PET-OMat-S+D3(BJ) (machine-learned potential) run on Sr2Ca2AsBiO in I4mm, No. 107, -1.5% biaxial strain parallel to (110) finished: strain energy = 4.394 meV/atom, average in-plane stress (tensile positive) = -1.853 GPa
MACE-MPA-0 (machine-learned potential) run on ordered Sc3Al0.5Ga0.5O in Fmmm, No. 69, uniaxial strain ∥ [010]: -0.5% finished: strain energy = 0.175 meV/atom, uniaxial stress (tension positive) = -0.643 GPa
CHGNet 0.3.0 (machine-learned potential) run on AgPdHf in I4mm, No. 107, uniaxial strain ∥ [110]: -1% finished: strain energy = 0.505 meV/atom, uniaxial stress (tension positive) = -0.855 GPa
PBEsol+D3(BJ)-ATM run on ordered Ga1.5Al1.5P2N in P3m1, No. 156, -1.2% biaxial strain parallel to (11-20) finished: strain energy = 3.237 meV/atom, average in-plane stress (tensile positive) = -2.748 GPa
MACE-MPA-0 (machine-learned potential) run on AlGa2Ni4Lu in R-3m, No. 166, -1% biaxial strain parallel to (10-10) finished: strain energy = 0.900 meV/atom, average in-plane stress (tensile positive) = -1.034 GPa
MACE-MPA-0 (machine-learned potential) run on Au3PdSr4 in Pmm2, No. 25, uniaxial strain ∥ [001]: +1.5% finished: strain energy = 0.838 meV/atom, uniaxial stress (tension positive) = 0.595 GPa
r2SCAN meta-GGA run on TiCdK2O4 in I-4, No. 82, +1.12% [001]/[110] shear strain finished: strain energy = 0.149 meV/atom, tangential stress = 0.245 GPa
DFT (PBEsol) run on cubic perovskite TiBaO3, -0.8% biaxial strain parallel to (001) finished: strain energy = 1.896 meV/atom, average in-plane stress (tensile positive) = -2.886 GPa
MACE-MPA-0 (machine-learned potential) run on Sc4AsS4 in C2/m, No. 12, uniaxial strain ∥ [100]: +1.5% finished: strain energy = 1.349 meV/atom, uniaxial stress (tension positive) = 1.391 GPa
EAM (force field) run on Ni4PdCo3 in C2/m, No. 12, (100) biaxial strain, ε∥ = +2%, ε⊥ = 0 finished: strain energy = 9.773 meV/atom, average in-plane stress (tensile positive) = 6.402 GPa
PET-MAD-S 1.6 (machine-learned potential) run on Al2In2BP5 in Cm, No. 8, -1.2% biaxial strain parallel to (010) finished: strain energy = 3.381 meV/atom, average in-plane stress (tensile positive) = -2.244 GPa
Stillinger-Weber (force field) run on ordered Cd0.2Zn0.8S0.4Se0.6 in R3m, No. 160, (0001) biaxial strain, ε∥ = +2.4%, ε⊥ = 0 finished: strain energy = 12.99 meV/atom, average in-plane stress (tensile positive) = 3.769 GPa
MEAM (force field) run on AlNiCo2 in Fm-3m, No. 225, uniaxial strain ∥ [111]: +0.8% finished: strain energy = 0.807 meV/atom, uniaxial stress (tension positive) = 2.826 GPa
DFT (PBEsol) run on AlCoMnTa in F-43m, No. 216, +2.4% biaxial strain parallel to (110) finished: strain energy = 18.57 meV/atom, average in-plane stress (tensile positive) = 9.383 GPa
r2SCAN+rVV10 run on PbAs in C2/m, No. 12, uniaxial strain ∥ [001]: -4.5% (remark: doubtful) finished: strain energy = 12.72 meV/atom
r2SCAN meta-GGA run on Cu2HgTiS4 in I-42m, +0.75% uniaxial strain along [100] finished: strain energy = 0.116 meV/atom, uniaxial stress (tension positive) = 0.293 GPa